At the LDA level, YZr3C2S2 (space group P3m1) shows an average DOS within approximately ±0.4 eV of the Fermi level of 0.307 states/eV per atom.
According to HSE, Au substituting for Li in LiNbO2 (space group P63/mmc) (1 in 8) has a substitutional energy of 7.12 eV.
At the WC level, Bi substituting for Te in InTeS (space group Cmcm) (1 in 12) (remark: doubtful: it includes the strain energy of another functional's geometry) shows a substitutional energy of 0.42 eV.
According to GGA-PBEsol, a DyCuSn(112̄0) slab (space group P6₃mc) (4.5 Å thin film) has a γ_surf of 1.28 J m⁻².
According to GGA-PBEsol, a neutral carbon vacancy (V_C) in Sc₃C₂Sb (space group P6₃/mmc) (supercell size: 36 atoms) has an average DOS within approximately ±0.4 eV of the Fermi level of 0.406 states/eV per atom.
At the GAM level, MnCo2Si (space group P4/mmm) (remark: doubtful: the average over energy may be far from the value at the Fermi level itself, and can even change the other way) shows a spin polarization near the Fermi level of 39.02 %.
According to PET-OMat-S (machine-learned potential), a Pt₂Ni(001) slab (space group I4/mmm) (11.0 Å thin film) has a γ_surf of 1.82 J m⁻².
According to r2SCAN+rVV10, a CaCu₂Si(101̄0) slab (space group P6₃/mmc) (10.5 Å thin film) has a WF of 3.51 eV.
At the HSE level, a NbMo₈(110) slab (space group I4/mmm) (13.3 Å thin film) shows a WF of 4.53 eV.
At the BEEF-vdW level, the neutral boron interstitial (Bᵢ) in Ba₃Au₂In₇ (space group C2/m) (supercell size: 36 atoms, reference: pure elements) (remark: doubtful: it includes the strain energy of another functional's geometry) shows an E_form of 2.73 eV.
According to r2SCAN+rVV10, arsenic-site tin (Sn_As) in AsNbO₄ (space group P1̄) (1 out of 6) has a substitutional energy of 0.50 eV.
At the HSE level, ordered Ta₂Ge₀.₅Si₀.₅ (space group P4/mcc) shows an average DOS within approximately ±0.4 eV of the Fermi level of 0.446 states/eV per atom.
At the MACE-MPA-0 (machine-learned potential) level, a TiNbMo₂N₄(112̄0) slab (space group P6̄m2) (5.7 Å thin film) shows a γ_surf of 1.89 J m⁻².
According to LDA, a neutral Se vacancy (4-fold site) in a sheet of ScSe2 (36-atom cell) has an electron affinity of 4.58 eV.
At the GGA-PBEsol level, a CdZn₃S₂Te₂(112̄0) slab (space group P3m1) (6.2 Å thin film) shows an E_vac − E_VBM of 5.59 eV.
According to GGA-PBEsol, Au3In4Bi3 (space group P3m1) (remark: without LO-TO splitting) has a highest optical phonon frequency at Γ of 145 1/cm.